the study of adsorption in HSE06+D4 (starting from r2SCAN's structures) predicts that a (001) slab of Hf3NiGe3 (C2/m) (slab: large) has a S* adsorption energy ΔE_ads (hybrid DFT, HSE06+D4) of -2.45 eV.

the study of adsorption in HSE06+D4 (starting from r2SCAN's structures) predicts that the (001) surface of Cu21Ag19 (P1) (remark: on one of two sides that nearly tie) has a S* adsorption energy ΔE_ads (hybrid DFT, HSE06+D4) of -1.36 eV.

the study of adsorption in HSE06+D4 (starting from r2SCAN's structures) gives a (010) slab of BaPtAs2 (Cmcm) (slab: large) a S* adsorption energy ΔE_ads (hybrid DFT, HSE06+D4) of -0.357 eV.

the study of adsorption in HSE06+D4 (starting from r2SCAN's structures) predicts that a (100) slab of Pd8SbAs2 (C2/m) has a S* adsorption energy ΔE_ads (hybrid DFT, HSE06+D4) of -0.974 eV.